With r2SCAN, we obtain for triclinic CuNi2Zn9 [P-1] an interband ε2 (3 eV) of 15 and an interband ε2 (5 eV) of 6.1. Calculations on monoclinic C10H10Cl2N2Pd [C2/c] with r2SCAN+rVV10 yield a field gradient Vzz (Cl) of 18.3 ×10²¹ V/m², a field gradient's asymmetry (Cl) of 0.15, a quadrupole coupling size (Cl) of 36.2 MHz and a highest NQR line (Cl) of 18.2 MHz. With r2SCAN, we obtain for orthorhombic CsGaHO10P3 [Pca2_1] a field gradient Vzz (Cs) of 4.12 ×10²¹ V/m², a field gradient's asymmetry (Cs) of 0.69, a quadrupole coupling size (Cs) of 0.342 MHz, a highest NQR line (Cs) of 0.070 MHz, a field gradient Vzz (Ga) of 1.84 ×10²¹ V/m² and a field gradient's asymmetry (Ga) of 0.57. With r2SCAN+rVV10, we obtain for triclinic C14H26CuO20S2 [P-1] a hole mass (along a) of 5.2 m_e.